First-principles data

Task: estimate the r2SCAN+rVV10 result for P4/mmm MnGa(110) on Fm-3m CaO(100).
Answer: shortest film–substrate distance 2.92 angstrom and interface dipole Δ 1.50 eV

Q: What does r2SCAN give for HfGe2 in contact with CdTe(001)?
A: The γ_int is 0.357 J m-2.

Q: What does r2SCAN+rVV10 with HSE06 band edges give for SnSe(100) [Pnma] grown on trigonal SiO2(10-10)?
A: The VBO (SnSe relative to SiO2) is 4.12 eV and the CBO (SnSe relative to SiO2) is -2.77 eV.

Task: estimate the r2SCAN+rVV10 with HSE06 band edges result for a film of body-centered cubic W(110) on ferroelectric orthorhombic HfO2(100), fit 2 (remark: this method failed a lab check: a barrier's change between two metals on one substrate).
Answer: φBn 1.91 eV and φBp 4.13 eV

Q: What does r2SCAN+rVV10 give for the Na(110)/NiMnSb(110) interface, fit 2?
A: The separation work is 1.31 J m-2, the shortest film–substrate distance is 3.07 angstrom and the work function difference (Na minus NiMnSb) is -1.58 eV.

Task: estimate the r2SCAN+rVV10 result for the tetragonal GeO2(100)/SnS(100) interface.
Answer: separation work 0.374 J m-2, shortest film–substrate distance 2.87 angstrom and interface dipole Δ 1.25 eV

Task: estimate the r2SCAN+rVV10 with HSE06 band edges result for I-42d ZnSiAs2(110) on P4/nmm BaHI(001).
Answer: VBO (ZnSiAs2 relative to BaHI) 0.745 eV and CBO (ZnSiAs2 relative to BaHI) -1.05 eV

Q: What does r2SCAN give for Ti3V2Ge3 [P6_3/mcm]?
A: The modulus of rigidity is 90 GPa and the Young's modulus is 224 GPa.

Experimentally, LiNbO3 (R3c) has a band gap of 4.0 eV (approximate).
Task: estimate the an optimally tuned hybrid with spin-orbit coupling result for ilmenite-type LiNbO3 [R-3].
Answer: calculated band-gap energy 6.14 eV

Q: What does r2SCAN give for Pr3Rh2Tl3 [P-62m]?
A: The mass per unit volume is 10.14 g/cc, the signed distance to the hull of all other phases (positive above) is 23 meV/atom and the electronic DOS g(EF) is 0.65 per eV per atom.

Task: estimate the r2SCAN+rVV10 with HSE06 band edges result for a film of Au(100) on CdO(100) (remark: this method failed a lab check: a barrier's change between two metals on one substrate).
Answer: φBn -0.401 eV and φBp 1.28 eV

Task: estimate the r2SCAN with HSE06 band edges result for W in contact with AlAs(001) (remark: this method failed a lab check: a barrier's change between two contacts on one III–V crystal; this method failed a lab check: a barrier's change between two nitrides or other such compounds on Si or Ge).
Answer: φBn 1.08 eV and φBp 0.909 eV